Q: What does r2SCAN-D4/SMD//B3LYP-D4 with 12 explicit outer waters give for the protolytic equilibrium [Hf(C$_{2}$H$_{3}$O$_{2}$)(OH)$_{3}$(H$_{2}$O)$_{3}$] ⇌ H⁺ + [Hf(C$_{2}$H$_{3}$O$_{2}$)(OH)$_{4}$(H$_{2}$O)]⁻ + H$_{2}$O in aqueous medium (ligand, in any protonation state: acetate) (remark: the same calculation in ωB97M-V/SMD missed its lab check; the method's mean absolute error on like measurements is 2.6 log units)?
A: The acid ionization constant (pK_a) at 25 °C is 5.3.

Task: estimate the LC-ωPBE-D3(BJ)/SMD//B3LYP-D4 with no outer waters and a literature proton hydration energy result for the aqueous equilibrium C6H21N4³⁺ ⇌ C6H20N4²⁺ + H⁺ (ligand, in any protonation state: triethylenetetramine) (remark: the same calculation in ωB97M-V/SMD missed its lab check; the method's mean absolute error on like measurements is 3.8 log units).
Answer: acid ionization constant (pK_a) at 25 °C 6.2

Task: estimate the r2SCAN-D4/SMD//B3LYP-D4 with 12 explicit outer waters result for the aqueous equilibrium [AsO3(OH)]²⁻ ⇌ [AsO4]³⁻ + H⁺ (remark: the same calculation in ωB97M-V/SMD missed its lab check; the method's mean absolute error on like measurements is 2.6 log units).
Answer: acid ionization constant (pK_a) at 25 °C 11.1

Q: What does ωB97M-V/C-PCM//B3LYP-D4 with no outer waters and a literature proton hydration energy give for the aqueous equilibrium [CoF(H2O)5]²⁺ ⇌ [CoF(OH)(H2O)4]⁺ + H⁺ (remark: the same calculation in ωB97M-V/SMD missed its lab check)?
A: The acid ionization constant (pK_a) at 25 °C is -10.0.

Q: What does ωB97M-V/SMD//B3LYP-D4 with 12 explicit outer waters give for the acid dissociation [Ni(C$_{6}$H$_{4}$O$_{2}$)(H$_{2}$O)$_{4}$] ⇌ [Ni(C$_{6}$H$_{4}$O$_{2}$)(OH)(H$_{2}$O)$_{3}$]⁻ + H⁺ in water (ligand, in any protonation state: catecholate) (remark: this method missed its lab check; the method's mean absolute error on like measurements is 1.6 log units)?
A: The acid ionization constant (pK_a) at 25 °C is 12.6 and the standard Gibbs free energy change for the reaction at 25 °C is 71.7 kJ mol⁻¹.

Q: What does ωB97M-V/SMD//B3LYP-D4 with no outer waters and a literature proton hydration energy give for the acid dissociation [Ge(C$_{2}$H$_{4}$NO$_{2}$)(OH)$_{3}$(H$_{2}$O)] ⇌ [Ge(C$_{2}$H$_{4}$NO$_{2}$)(OH)$_{4}$]⁻ + H⁺ in water (ligand, in any protonation state: glycinate) (remark: this method missed its lab check; the method's mean absolute error on like measurements is 4.1 log units)?
A: The acid ionization constant (pK_a) at 25 °C is 3.9 and the standard Gibbs free energy change for the reaction at 25 °C is 22.0 kJ mol⁻¹.

Task: estimate the ωB97M-V/C-PCM//B3LYP-D4 with no outer waters and a literature proton hydration energy result for [WO(OH)2(H2O)3]2+ = [WO2(OH)(H2O)3]+ + H+ (aqueous) (remark: the same calculation in ωB97M-V/SMD missed its lab check).
Answer: acid ionization constant (pK_a) at 25 °C -20.8

Q: What does ωB97M-V/SMD//B3LYP-D4 with 12 explicit outer waters plus a DLPNO-CCSD(T) correction found without them give for the proton dissociation step [HfF(OH)(H$_{2}$O)$_{5}$]^2+ <=> [HfF(OH)$_{2}$(H$_{2}$O)$_{4}$]^+ + H^+ in water (remark: the same calculation in ωB97M-V/SMD missed its lab check; the method's mean absolute error on like measurements is 1.9 log units)?
A: The acid ionization constant (pK_a) at 25 °C is 3.4.

Task: estimate the ωB97M-V/C-PCM//B3LYP-D4 with no outer waters and a literature proton hydration energy result for the proton dissociation step [Pd(NH$_{3}$)(H$_{2}$O)$_{3}$]^2+ <=> [Pd(NH$_{3}$)(OH)(H$_{2}$O)$_{2}$]^+ + H^+ in water (remark: the same calculation in ωB97M-V/SMD missed its lab check).
Answer: acid ionization constant (pK_a) at 25 °C -3.7

Task: estimate the DLPNO-CCSD(T)/CBS//B3LYP-D4 plus ωB97M-V/SMD solvation with no outer waters and a literature proton hydration energy result for the acid dissociation [CrO$_{2}$(O$_{2}$)(H$_{2}$O)] ⇌ [CrO$_{2}$(O$_{2}$)(OH)]⁻ + H⁺ in water (ligand, in any protonation state: peroxide) (remark: the same calculation in ωB97M-V/SMD missed its lab check; the method's mean absolute error on like measurements is 4.4 log units; a large T1 diagnostic).
Answer: acid ionization constant (pK_a) at 25 °C -0.3

Task: estimate the PBE0-D3(BJ)/SMD//B3LYP-D4 with 12 explicit outer waters result for the dissociation of [VO(O$_{2}$)(H$_{2}$O)$_{4}$]⁺ into [VO(O$_{2}$)(OH)(H$_{2}$O)$_{2}$], H$_{2}$O and H⁺ in water (ligand, in any protonation state: peroxide) (remark: the same calculation in ωB97M-V/SMD missed its lab check; the method's mean absolute error on like measurements is 2.2 log units).
Answer: acid ionization constant (pK_a) at 25 °C 0.2

Task: estimate the r2SCAN-D4/SMD//B3LYP-D4 with no outer waters and a literature proton hydration energy result for the loss of H⁺ from [Sb(OH)$_{4}$(H$_{2}$O)$_{2}$]⁺ to give [Sb(OH)$_{5}$(H$_{2}$O)] in water (remark: the same calculation in ωB97M-V/SMD missed its lab check; the method's mean absolute error on like measurements is 4.0 log units).
Answer: acid ionization constant (pK_a) at 25 °C -5.1